Simulation summary

Compound; System; Functional; Remark; Relative enthalpy ΔH at 298 K (isolated reactants taken as zero) [kJ/mol]
intermediate of the gas-phase ligand exchange NiCp(NO) + AlH3 → NiH(NO) + AlH2Cp; S = 0, new bonds formed and old bonds not yet broken; PW6B95-D3(BJ)//ωB97X-D3(BJ); "not checked against measurements; spin-contaminated"; -39.8